First-principles data

compound; case; method; remark; E_B(Hf 4f7/2) (adsorbate-free surface E_vac = 0, calibrated to one experimental line) [eV]
amorphous HfO₂ surface with F at an areal density of 6.7 atoms/nm²; "surface Hf atom (bonded to 5 O and F, and to F of the adsorbate; 3.2 Å below the adsorbate-free surface's top heavy atom) beside reacted F2 (split into 2 × F (on Hf)), coverage = 0.84/nm2"; HSE06 ΔSCF on r2SCAN+rVV10 geometries; "its lab check passed, but had no case like this; one small patch, and a learned potential made the glass; the surface is metastable, as it has a lower form; its calibration, in a metal, may not carry over; other products may be lower; less sure for a transition metal in a compound"; 22.23